Computed values

Within r2SCAN+SOC, CsTlCu2Cl4 (space group I222) is found to have a me* of 1.05 m_0.
Within SevenNet-0 (machine-learned potential), RbKC₂O₂ (space group No. 63) (remark: doubtful: the cell and its end members may not have kept one structure) is found to have an alloy formation enthalpy from the I4/mmm parent compounds KCO and RbCO of 5.079 meV atom⁻¹.
A cadmium dopant on a copper site (site 3 of 3) in Ni₆Cu₅Al (space group No. 71) (1 in 15) was studied in SOGGA, where its density of states within about 0.4 eV of the Fermi energy equals 1.063 states/eV per atom.
A (101) slab of CaPd₂Au₄ (space group No. 139) (12.7 Å film) was studied in HSE12s, where its electron work function equals 4.82 eV.